Task: estimate the DFT-r2SCAN result for SrCa₂WO₆ [No. 148].
Answer: calculated direct band gap with SOC 3.84 eV

Q: What does DFT-r2SCAN give for Zr₂GaSi [No. 11]?
A: The C11 is 286 GPa, the C12 is 59.2 GPa, the C13 is 77.0 GPa, the C22 is 250 GPa, the C23 is 96.7 GPa and the C33 is 213 GPa.

Task: estimate the DFT-r2SCAN result for Ba₄MnPa₃O₁₂ [No. 229].
Answer: Drude plasma frequency 0.60 eV, root mean square (RMS) electron velocity on the Fermi surface 0.51 ×10⁵ m/s, electrical resistivity times electron MFP 75.5 ×10⁻¹⁶ Ω m² and spin polarization of the current 100 %

Task: estimate the DFT-r2SCAN result for Pd₆Ge₂S [No. 189].
Answer: reflectivity at 450 nm 52 %, reflectivity at 550 nm 55 %, reflectivity at 633 nm 61 % and reflectivity at 650 nm 60 %

Q: What does DFT-r2SCAN give for LiNp₂F₈ [No. 12]?
A: The μ_0M_s is 0.50 T and the spin polarization at the Fermi level is 100 %.

Task: estimate the DFT-r2SCAN result for Mg2NiGa [P63/mmc].
Answer: ΔE_f -0.26 eV per atom

Task: estimate the r2SCAN+SOC result for NaCd(BF₄)F₂ [No. 5].
Answer: hole-band spin splitting 5 meV, linear-in-k valence-band spin-splitting parameter 0.07 eV Å and conduction-band spin splitting 0.00 meV

Task: estimate the DFT-r2SCAN result for Sc₂OsTl [No. 123].
Answer: electronic density of states at the Fermi level N(E_F) 0.31 per eV per atom